Computed values

formula & symmetry & case & method & remark & result \\
\hline
ordered BaAl$_{0.5}$Ga$_{0.5}$SnH & P3m1 & +1.5% axial strain in the [0001] direction & GGA-PBEsol & - & hole mass (harmonic mean over directions) 0.253 m_e; energy relative to the unstrained cell 0.556 meV/atom; uniaxial stress, positive in tension 0.616 GPa \\
KAlSe2 & I4/mcm & - & GGA-PBEsol & doubtful & hole mass (harmonic mean over directions) 0.770 m_e \\
Sr$_2$LaTaO$_6$ & C2/m & under biaxial strain of -2% in the (001) plane & GGA-PBEsol & - & hole mass (harmonic mean over directions) 2.829 m_e; energy relative to the unstrained cell 6.732 meV/atom; mean in-plane stress, positive in tension -3.488 GPa \\
MgNa$_2$SnS$_4$ & P$\bar{4}$2m & at the lattice parameters of MgAg$_2$SnS$_4$ & rSCAN & doubtful & hole mass (harmonic mean over directions) 2.325 m_e \\
C16H11ClO & P1 & -1% biaxial strain in the (001) plane & rVV10 & - & hole mass (harmonic mean over directions) 2.432 m_e; energy relative to the unstrained cell 0.144 meV/atom; mean in-plane stress, positive in tension -0.255 GPa \\
CsGeTaS$_5$ & P$\bar{1}$ & (001) in-plane biaxial strain of +3.6%, no out-of-plane cell relaxation & r²SCAN & doubtful & hole mass (harmonic mean over directions) 2.738 m_e \\
Al$_5$Ga$_2$P$_6$As & R3m & under an applied pressure of 1 GPa & GGA-PBEsol & - & hole mass (harmonic mean over directions) 0.372 m_e \\
C$_5$H$_3$IN$_2$O$_2$ & P1 & under an applied pressure of 4 GPa & TASK & doubtful & hole mass (harmonic mean over directions) 1.178 m_e \\
PbSnS2 & Amm2 & -1% biaxial strain in the (001) plane & HISS & doubtful & hole mass (harmonic mean over directions) 0.176 m_e \\
C$_{14}$H$_{14}$Cl$_2$ZnN$_2$O & P$\bar{1}$ & - & r²SCAN+D3(BJ) & doubtful & hole mass (harmonic mean over directions) 2.037 m_e \\
PbZn$_7$S$_7$Se & P3m1 & - & PBEsol+D3(BJ) & - & hole mass (harmonic mean over directions) 0.552 m_e \\
Ca6SO2Cl6 & P-31m & - & r²SCAN+D3(BJ) & - & hole mass (harmonic mean over directions) 1.373 m_e; shear modulus (Hill average) 14.94 GPa; Young's modulus (Hill average) 38.28 GPa; elastic constant C11 76.58 GPa; elastic constant C12 28.58 GPa \\
GaSiGe$_2$C$_3$N & Pm & - & LDA & - & hole mass (harmonic mean over directions) 0.587 m_e \\
AsOF & Cc & under biaxial strain of +2% in the (100) plane & r²SCAN & - & hole mass (harmonic mean over directions) 1.710 m_e \\
C$_6$H$_2$Br$_2$N$_2$O & P2$_1$2$_1$2$_1$ & - & r²SCAN+D3(BJ) & - & hole mass (harmonic mean over directions) 5.242 m_e \\
ordered In$_{0.6}$Ga$_{0.4}$P$_{0.4}$As$_{0.6}$ & Cm & - & r²SCAN & - & hole mass (harmonic mean over directions) 0.113 m_e \\
BiSeI & P21/m & +0.5% biaxial strain in the (100) plane & LAK & - & hole mass (harmonic mean over directions) 3.311 m_e \\
In$_2$O$_3$ (indium oxide) & C2/m & under an applied pressure of 10 GPa & PBEsol+D3(BJ) & - & hole mass (harmonic mean over directions) 1.188 m_e \\
Pb$_4$GaTaO$_8$ & Cmmm & - & GGA-PBEsol & - & hole mass (harmonic mean over directions) 0.440 m_e; median energy of the optical transitions 5.347 eV \\
SrB$_2$O$_4$ (strontium metaborate) & Cccm & - & r²SCAN & - & hole mass (harmonic mean over directions) 2.232 m_e; median energy of the optical transitions 14.37 eV \\
Cs$_2$AuBi & Cmcm & (100) in-plane biaxial strain of +3%, no out-of-plane cell relaxation & GAM & doubtful & hole mass (harmonic mean over directions) 1.201 m_e \\
Cd3HgSe4 & Pmm2 & - & mBJ & - & hole mass (harmonic mean over directions) 0.359 m_e \\
ordered Rb$_2$Se$_{0.25}$S$_{0.25}$Te$_{0.5}$ & P2/m & - & HSE & doubtful & hole mass (harmonic mean over directions) 2.554 m_e \\
NaGaTe2 & Cccm & - & WC & doubtful & hole mass (harmonic mean over directions) 0.851 m_e \\